formula & space group & system & method & DOS within ~0.2 eV of E_F [states/eV per atom] \\
\hline
PdRu₄Si₅ & #123 & (110) slab, 8.3 Å film & optB88-vdW & 0.434 \\